Within LDA, an atomically thin sheet of Ga₂TeSe in C2/m (1 layer) is found to have an IP of 5.71 eV.
Within r²SCAN+rVV10+SOC, the (010) facet of magnesium cadmium mercury sulfide MgCdHgS₃ in Imm2 (4.1 Å film) is found to have an IP of 6.08 eV.
Within LDA, an atomically thin sheet of ThOI₂ in R3m (1 layer) is found to have an IP of 5.96 eV.
The (100) facet of yttrium gold oxide YAuO in P4/nmm (3.8 Å film) was studied in PBEsol, where its IP equals 5.66 eV.
Within HSE12, the (112̄0) facet of titanium vanadium molybdenum nitride TiVMo₂N₄ in P6̄m2 (5.6 Å film) is found to have an IP of 3.95 eV.
The (010) facet of manganese titanium vanadium sulfide MnTiVS₄ in Cm (4.9 Å film) was studied in r2SCAN (remark: doubtful), where its IP equals 5.36 eV.
Within HSE06, the (010) facet of indium aluminum telluride InAlTe₃ in P2₁/c (12.2 Å film) is found to have an IP of 6.04 eV.
Within r²SCAN+D4, the (100) facet of layered antiperovskite Na₄OI₂ (11.6 Å film) is found to have an IP of 4.49 eV.